α-AgF2 (Pbca), sheet, 1 layer | PBE+rVV10L | E_vac − EF 7.19 eV
(100) Co2Al5 surface (C2/m), 11.1 Å thick film | LDA | E_vac − EF 4.39 eV
(11-20) titanium monosulfide surface (P-6m2), 6.4 Å thick film | PBE | E_vac − EF 3.62 eV
calcium diantimonide, slab model of the (010) surface, ≈9 Å thick, Ca → Mg substitution at the outermost Ca sites | r2SCAN | E_vac − EF 4.29 eV